Computed values

- gaseous GeO, name: germanium monoxide: G0W0@ωB97X-D3(BJ)//ωB97X-D3(BJ) (remark: not checked against measurements) negative of the energy of occupied level 4 relative to vacuum, counted from the highest, degenerate levels grouped 27.9 eV